Calculated properties

amorphous SiO2 film surface with an areal OH density of 4.1/nm², MoO2Cl2 adsorbed on a full inhibitor layer of (dimethylamino)trimethylsilane (bound by SiMe3(NMe2) + H* → SiC3H9* + C2H7N; 2.8 per nm²), 10 Pa gas pressure, 1.45 nm² cell by transition-state theory on r2SCAN+rVV10 (remark: not checked against measurements; one patch of a glass that a learned potential made; the slab has a lower form; with estimated vibrations) => log10 of the equilibrium fractional coverage of the molecular (non-dissociated) precursor state at 400 °C, ignoring its reactions -10.0